{"formula": "ferroelectric o-phase (Pca21) HfO2 (111) layer between two grounded Ru (0001) contacts", "case": "6 cation planes thick, hcp Ru strained to fit the film, abrupt single-domain model, polarization counted from cubic fluorite, with 1/2 O removed and 1/2 N added for each outermost cation at its top interface, polarized away from the top interface, planes counted from the interface that the polarization points away from", "xc": "r2SCAN+rVV10", "remark": "not checked against measurements", "plane-resolved DOS at E = E_F in cation plane no. 1 [per eV per cation]": 0.083, "plane-resolved DOS at E = E_F in cation plane no. 2 [per eV per cation]": 0.0041, "plane-resolved DOS at E = E_F in cation plane no. 3 [per eV per cation]": 0.00025, "plane-resolved DOS at E = E_F in cation plane no. 4 [per eV per cation]": 0.00033, "plane-resolved DOS at E = E_F in cation plane no. 5 [per eV per cation]": 0.0058, "plane-resolved DOS at E = E_F in cation plane no. 6 [per eV per cation]": 0.13}
{"formula": "a shorted capacitor of wurtzite GaN (0001) between RuO2-ended SrRuO3(001) electrodes", "case": "8 cation planes thick, cubic perovskite SrRuO3 strained to fit the film, single domain, planes counted from the interface that the polarization points away from", "xc": "r2SCAN+rVV10", "remark": "not checked against measurements; an electrode reconstructed; an interface reacted", "plane-resolved DOS at E = E_F in cation plane no. 1 [per eV per cation]": 0.047, "plane-resolved DOS at E = E_F in cation plane no. 2 [per eV per cation]": 0.0066, "plane-resolved DOS at E = E_F in cation plane no. 3 [per eV per cation]": 0.0012, "plane-resolved DOS at E = E_F in cation plane no. 4 [per eV per cation]": 0.00025, "plane-resolved DOS at E = E_F in cation plane no. 5 [per eV per cation]": 0.00017, "plane-resolved DOS at E = E_F in cation plane no. 6 [per eV per cation]": 0.00075}
{"formula": "(001)-oriented ferroelectric PbZr0.5Ti0.5O3 film (P4mm) sandwiched between short-circuited TiN(001) electrodes", "case": "17 cation planes thick, ending in PbO, ordered alloy, rock-salt TiN strained to fit the film, abrupt single-domain model, planes counted from the interface that the polarization points away from", "xc": "r2SCAN+rVV10", "remark": "not checked against measurements; the electrode is strained by up to 5.5%", "plane-resolved DOS at E = E_F in cation plane no. 1 [per eV per cation]": 0.099, "plane-resolved DOS at E = E_F in cation plane no. 2 [per eV per cation]": 0.13, "plane-resolved DOS at E = E_F in cation plane no. 3 [per eV per cation]": 0.0041, "plane-resolved DOS at E = E_F in cation plane no. 4 [per eV per cation]": 0.0053, "plane-resolved DOS at E = E_F in cation plane no. 5 [per eV per cation]": 0.00023, "plane-resolved DOS at E = E_F in cation plane no. 6 [per eV per cation]": 0.00018}
{"formula": "short-circuited ZrN(111)/Pca2_1-Hf0.5Zr0.5O2(001)/ZrN(111) heterostructure with each electrode terminated by its N plane", "case": "N = 8 cation planes, ordered alloy, strained rock-salt ZrN fitted to the film, atomically sharp single-domain model, polarization referenced to cubic fluorite, plane index rising from the interface P points away from", "xc": "r2SCAN+rVV10", "remark": "not checked against measurements; the electrode is strained by up to 6.7%; an electrode reconstructed", "plane-resolved DOS at E = E_F in cation plane no. 1 [per eV per cation]": 0.00032, "plane-resolved DOS at E = E_F in cation plane no. 2 [per eV per cation]": 2.8e-05, "plane-resolved DOS at E = E_F in cation plane no. 3 [per eV per cation]": 2.6e-06, "plane-resolved DOS at E = E_F in cation plane no. 4 [per eV per cation]": 1.1e-06, "plane-resolved DOS at E = E_F in cation plane no. 5 [per eV per cation]": 7.3e-06, "plane-resolved DOS at E = E_F in cation plane no. 6 [per eV per cation]": 7.9e-05}
{"formula": "ferroelectric o-phase (Pca21) ZrO2 (001) layer between two grounded Mo (110) contacts", "case": "8 cation planes thick, bcc Mo strained to fit the film, abrupt single-domain model, polarization counted from cubic fluorite, with 1/2 F added for each outermost cation at its top interface, polarized away from the top interface, planes counted from the interface that the polarization points away from", "xc": "r2SCAN+rVV10", "remark": "not checked against measurements", "plane-resolved DOS at E = E_F in cation plane no. 1 [per eV per cation]": 0.053, "plane-resolved DOS at E = E_F in cation plane no. 2 [per eV per cation]": 0.0027, "plane-resolved DOS at E = E_F in cation plane no. 3 [per eV per cation]": 0.00015, "plane-resolved DOS at E = E_F in cation plane no. 4 [per eV per cation]": 1.7e-05, "plane-resolved DOS at E = E_F in cation plane no. 5 [per eV per cation]": 4.6e-05, "plane-resolved DOS at E = E_F in cation plane no. 6 [per eV per cation]": 0.00063}
{"formula": "Pt(111)/w-Al0.67Sc0.33N(0001)/Pt(111) capacitor in short circuit", "case": "8 cation planes thick, ordered alloy with zigzag chains of the rarer cation, fcc Pt strained to fit the film, abrupt single-domain model, with W in place of the metal of the electrode's first plane at its top interface, polarized toward the top interface, planes counted from the interface that the polarization points away from", "xc": "r2SCAN+rVV10", "remark": "not checked against measurements; an electrode reconstructed", "plane-resolved DOS at E = E_F in cation plane no. 1 [per eV per cation]": 0.019, "plane-resolved DOS at E = E_F in cation plane no. 2 [per eV per cation]": 0.0027, "plane-resolved DOS at E = E_F in cation plane no. 3 [per eV per cation]": 0.00030, "plane-resolved DOS at E = E_F in cation plane no. 4 [per eV per cation]": 7.6e-05, "plane-resolved DOS at E = E_F in cation plane no. 5 [per eV per cation]": 0.00016, "plane-resolved DOS at E = E_F in cation plane no. 6 [per eV per cation]": 0.00076}
{"formula": "ferroelectric o-phase (Pca21) Hf0.5Zr0.5O2 (001) layer between two grounded Hf (0001) contacts", "case": "8 cation planes thick, ordered alloy, hcp Hf strained to fit the film, abrupt single-domain model, polarization counted from cubic fluorite, polarized from bottom to top, with one O moved from the film's outermost layer into the electrode at the bottom interface, one per 79 Å², neutral cell, planes counted from the interface that the polarization points away from", "xc": "r2SCAN+rVV10", "remark": "not checked against measurements; the electrode is strained by up to 5.1%", "plane-resolved DOS at E = E_F in cation plane no. 1 [per eV per cation]": 0.10, "plane-resolved DOS at E = E_F in cation plane no. 2 [per eV per cation]": 0.0049, "plane-resolved DOS at E = E_F in cation plane no. 3 [per eV per cation]": 0.00046, "plane-resolved DOS at E = E_F in cation plane no. 4 [per eV per cation]": 6e-05, "plane-resolved DOS at E = E_F in cation plane no. 5 [per eV per cation]": 0.00014, "plane-resolved DOS at E = E_F in cation plane no. 6 [per eV per cation]": 0.0018}
{"formula": "W(110)/w-Al0.67Sc0.33N(0001)/W(110) capacitor in short circuit", "case": "8 cation planes thick, ordered alloy with zigzag chains of the rarer cation, bcc W strained to fit the film, abrupt single-domain model, with 1/3 N removed for each outermost cation at its top interface, polarized toward the top interface, planes counted from the interface that the polarization points away from", "xc": "r2SCAN+rVV10", "remark": "not checked against measurements", "plane-resolved DOS at E = E_F in cation plane no. 1 [per eV per cation]": 0.051, "plane-resolved DOS at E = E_F in cation plane no. 2 [per eV per cation]": 0.0049, "plane-resolved DOS at E = E_F in cation plane no. 3 [per eV per cation]": 0.00069, "plane-resolved DOS at E = E_F in cation plane no. 4 [per eV per cation]": 0.00016, "plane-resolved DOS at E = E_F in cation plane no. 5 [per eV per cation]": 0.00045, "plane-resolved DOS at E = E_F in cation plane no. 6 [per eV per cation]": 0.0038}
{"formula": "a shorted capacitor of tetragonal (P4mm) PbTiO3 (001) between Au(001) electrodes", "case": "16 cation planes thick, ending in TiO2 below and PbO above, fcc Au strained to fit the film, abrupt single-domain model, polarized toward the top interface, reached by spontaneous reversal from the opposite polarity, planes counted from the interface that the polarization points away from", "xc": "r2SCAN+rVV10", "remark": "not checked against measurements; the electrode is strained by up to 5.7%", "plane-resolved DOS at E = E_F in cation plane no. 1 [per eV per cation]": 0.018, "plane-resolved DOS at E = E_F in cation plane no. 2 [per eV per cation]": 0.0052, "plane-resolved DOS at E = E_F in cation plane no. 3 [per eV per cation]": 0.0014, "plane-resolved DOS at E = E_F in cation plane no. 4 [per eV per cation]": 0.00030, "plane-resolved DOS at E = E_F in cation plane no. 5 [per eV per cation]": 7.1e-05, "plane-resolved DOS at E = E_F in cation plane no. 6 [per eV per cation]": 2.7e-05}
{"formula": "ZrO2(100) thin-film capacitor (tetragonal P42/nmc phase, Rh(110) electrodes, short-circuited)", "case": "8 cation planes thick, clamped to the polar phase's lattice, pseudocubic indices, fourfold axis in the plane along the polar phase's long axis, fcc Rh strained to fit the film, abrupt single-domain model, planes counted from an interface, mean of both sides", "xc": "r2SCAN+rVV10", "remark": "not checked against measurements", "plane-resolved DOS at E = E_F in cation plane no. 1 [per eV per cation]": 0.0755, "plane-resolved DOS at E = E_F in cation plane no. 2 [per eV per cation]": 0.0036, "plane-resolved DOS at E = E_F in cation plane no. 3 [per eV per cation]": 0.00030, "plane-resolved DOS at E = E_F in cation plane no. 4 [per eV per cation]": 2.6e-05}
{"formula": "ferroelectric o-phase (Pca21) Hf0.5Zr0.5O2 (001) layer between two grounded Mo (110) contacts", "case": "thickness 8 cation planes, ordered alloy, bcc Mo electrodes strained onto the film, abrupt single-domain, P with respect to cubic fluorite, polarized bottom→top, an extra O atom sitting between cation planes 5 and 6 counted from the bottom, one per 79 Å², no net cell charge, planes counted from the interface the polarization points away from", "xc": "r2SCAN+rVV10", "remark": "not checked against measurements; the added atom left the layer that it was put in; the defect may be spread over several sites", "plane-resolved DOS at E = E_F in cation plane no. 1 [per eV per cation]": 0.087, "plane-resolved DOS at E = E_F in cation plane no. 2 [per eV per cation]": 0.0041, "plane-resolved DOS at E = E_F in cation plane no. 3 [per eV per cation]": 0.00022, "plane-resolved DOS at E = E_F in cation plane no. 4 [per eV per cation]": 1.8e-05, "plane-resolved DOS at E = E_F in cation plane no. 5 [per eV per cation]": 4e-05, "plane-resolved DOS at E = E_F in cation plane no. 6 [per eV per cation]": 0.00049}
{"formula": "ferroelectric orthorhombic (Pca2_1) HfO2(001) sandwiched between RhAl(110) electrodes under short-circuit conditions", "case": "8 cation planes thick, CsCl-type RhAl strained to fit the film, abrupt single-domain model, polarization counted from cubic fluorite, polarized from bottom to top, with one O moved from the film's outermost layer into the electrode at the bottom interface, one per 79 Å², neutral cell, planes counted from the interface that the polarization points away from", "xc": "r2SCAN+rVV10", "remark": "not checked against measurements; an electrode reconstructed", "plane-resolved DOS at E = E_F in cation plane no. 1 [per eV per cation]": 0.060, "plane-resolved DOS at E = E_F in cation plane no. 2 [per eV per cation]": 0.0026, "plane-resolved DOS at E = E_F in cation plane no. 3 [per eV per cation]": 0.00017, "plane-resolved DOS at E = E_F in cation plane no. 4 [per eV per cation]": 1.5e-05, "plane-resolved DOS at E = E_F in cation plane no. 5 [per eV per cation]": 2.6e-05, "plane-resolved DOS at E = E_F in cation plane no. 6 [per eV per cation]": 0.00036}
{"formula": "w-Al0.67Sc0.33N(0001) capacitor with IrO2-terminated SrIrO3(001) electrodes under short-circuit boundary conditions", "case": "8 cation planes thick, ordered alloy with zigzag chains of the rarer cation, cubic perovskite SrIrO3 strained to fit the film, single domain, polarity named as it started, planes counted from the interface that the polarization points away from", "xc": "r2SCAN+rVV10", "remark": "not checked against measurements; the electrode is strained by up to 5.1%; the film didn't stay uniform, so its phase and any polarization are only the starting ones; an electrode reconstructed; an interface reacted", "plane-resolved DOS at E = E_F in cation plane no. 1 [per eV per cation]": 0.018, "plane-resolved DOS at E = E_F in cation plane no. 2 [per eV per cation]": 0.0011, "plane-resolved DOS at E = E_F in cation plane no. 3 [per eV per cation]": 0.00026, "plane-resolved DOS at E = E_F in cation plane no. 4 [per eV per cation]": 3.8e-05, "plane-resolved DOS at E = E_F in cation plane no. 5 [per eV per cation]": 3.7e-05, "plane-resolved DOS at E = E_F in cation plane no. 6 [per eV per cation]": 0.00023}
{"formula": "a shorted capacitor of wurtzite Zn0.67Mg0.33O (0001) between Ti(0001) electrodes", "case": "8 cation planes thick, ordered alloy with zigzag chains of the rarer cation, hcp Ti strained to fit the film, single domain, planes counted from the interface that the polarization points away from", "xc": "r2SCAN+rVV10", "remark": "not checked against measurements; an electrode reconstructed; an interface reacted", "plane-resolved DOS at E = E_F in cation plane no. 1 [per eV per cation]": 0.068, "plane-resolved DOS at E = E_F in cation plane no. 2 [per eV per cation]": 0.0058, "plane-resolved DOS at E = E_F in cation plane no. 3 [per eV per cation]": 0.0015, "plane-resolved DOS at E = E_F in cation plane no. 4 [per eV per cation]": 0.0011, "plane-resolved DOS at E = E_F in cation plane no. 5 [per eV per cation]": 0.0013, "plane-resolved DOS at E = E_F in cation plane no. 6 [per eV per cation]": 0.0066}
{"formula": "short-circuited Ni(001)/Hf0.5Zr0.5O2(001)/Ni(001) capacitor with the film in the ferroelectric Pca2_1 phase", "case": "6-cation-layer ordered-alloy film, fcc Ni coherently strained to it, single domain, atomically abrupt interfaces, cubic fluorite as the polarization reference, P pointing from layer 1 to the last layer", "xc": "r2SCAN+rVV10", "remark": "not checked against measurements", "plane-resolved DOS at E = E_F in cation plane no. 1 [per eV per cation]": 0.037, "plane-resolved DOS at E = E_F in cation plane no. 2 [per eV per cation]": 0.0021, "plane-resolved DOS at E = E_F in cation plane no. 3 [per eV per cation]": 0.00016, "plane-resolved DOS at E = E_F in cation plane no. 4 [per eV per cation]": 0.00040, "plane-resolved DOS at E = E_F in cation plane no. 5 [per eV per cation]": 0.0043, "plane-resolved DOS at E = E_F in cation plane no. 6 [per eV per cation]": 0.071}